Calculations on orthorhombic MgCdZn₂ (Cmmm) with BEEF-vdW yield a V/N of 19.4 Å³/atom. With rigid-ion Morse (force field), we obtain for orthorhombic GeSiO₄ (Cmmm) a V/N of 8.9 Å³/atom. Calculations on cubic Y₃ScO (Pm-3m) with r2SCAN meta-GGA yield a V/N of 23.2 Å³/atom. With r2SCAN meta-GGA, we obtain for SrPbHf2S5O (Imm2) a V/N of 22.0 Å³/atom. Calculations on MgHf2Rh (P4mm) (at 6 GPa) with CHGNet 0.3.0 (machine-learned potential) yield a V/N of 18.3 Å³/atom. Calculations on tetragonal K₂NbO₃F (I4mm) with SevenNet-0 (machine-learned potential) yield a V/N of 16.1 Å³/atom. With PET-MAD-S 1.6 (machine-learned potential), we obtain for CdZn4SeTe4 (R3m) a V/N of 28.6 Å³/atom. With DFT-LDA, we obtain for rhombohedral GeSi₇C₈ (R3m) a V/N of 10.3 Å³/atom.